Au4Y2K in I4/mmm, tetragonal was studied in r²SCAN, where its volumetric mass density equals 9.74 g/cm³, its decomposition energy (negative if stable) equals 61 meV per atom, its cohesive energy per atom equals 3.98 eV/atom and its electronic density of states at the Fermi level N(EF) equals 0.52 per eV per atom. Within r²SCAN, Hf (hafnium) in P-62m, hexagonal (remark: the magnetic order is undecided) is found to have a maximum local moment m_max of 0.31 Bohr magnetons, a magnetic polarization J of 0.02 T and a magnitude of the spin polarization at the Fermi level of 1 %. Within r2SCAN+U, Li7Ti4O12 in P2/m is found to have an E_f of -2.77 eV/atom. Within r²SCAN, naquite (iron monosilicide) is found to have an E_f of -0.28 eV/atom. In the lab, it shows a formation enthalpy of -19 kcal/mol (298 K). UCa3Si2O10 in C2/m, monoclinic was studied in HSE, where its V/N equals 13.0 Å^3/atom. Within r²SCAN, Li2Ti7N8 in P-3m1 is found to have a net magnetization of 0.00 μ_B/atom. AlPt2Ir2Zr2KAs2 (0001) in R-3m, rhombohedral was studied in r²SCAN, where its specific surface energy equals 0.48 J m-2. Within HSE, VBi2O5 in I4mm, tetragonal is found to have a calculated direct band gap of 3.06 eV.